With one-shot HSE06 on r2SCAN+rVV10 orbitals and geometries, we obtain for a slab model of the monoclinic ZrO2 (001) surface (P21/c, free-standing, 6 cation layers) (4 H2O adsorbed on each surface per 27 Å² cell) (remark: this method missed its lab check; some molecules are loosely bound and turn easily; sensitive to the arrangement of H; the k-mesh can miss a band edge) an IP (bulk VBM, average of both sides) of 7.55 eV.

With r2SCAN+rVV10, we obtain for a free-standing (110) slab of polar orthorhombic (Pca21) HfO2 with 4 cation layers (bulk polarization along c, pristine surfaces) (remark: not checked against measurements; the k-mesh can miss a band edge) an ionisation energy (mean of both faces) of 6.03 eV, an Eea averaged over the two sides of 1.73 eV and a theoretical band gap (counting any surface states) of 4.30 eV.

With one-shot HSE06 on r2SCAN+rVV10 orbitals and geometries, we obtain for a slab model of the monoclinic Hf0.5Zr0.5O2 (-111) surface (P21/c, free-standing, 2 cation layers) (lateral cell dimensions optimized, areas counted as cut, Hf and Zr on alternating atomic planes, nothing adsorbed) (remark: this method missed its lab check; the k-mesh can miss a band edge) an E_vac − E_VBM(bulk) on the side with the higher vacuum level of 7.97 eV and a bulk-based ionization potential (IP) of the surface with lower E_vac of 7.84 eV.

Calculations on a free-standing wurtzite (P6_3mc) GaN(10-10) slab with 6 cation layers (2×1 in-plane cell, uptake of 2 H2O per face per 33 Å²) with r2SCAN+rVV10 (remark: not checked against measurements; sensitive to the arrangement of H; the k-mesh can miss a band edge) yield an ionisation energy (mean of both faces) of 6.49 eV, an Eea averaged over the two sides of 3.87 eV and a theoretical band gap (counting any surface states) of 2.63 eV.

With HSE06 on r2SCAN+rVV10 geometries, we obtain for an isolated slab of 4 cation layers cleaved from bulk rutile TiO2 (P42/mnm) along the (110) plane (2×1 in-plane cell, uptake of 1 H2O per face per 38 Å²) (remark: not checked against measurements; sensitive to the arrangement of H; the k-mesh can miss a band edge) an ionisation energy (mean of both faces) of 7.33 eV, an Eea averaged over the two sides of 3.67 eV and a theoretical band gap (counting any surface states) of 3.65 eV.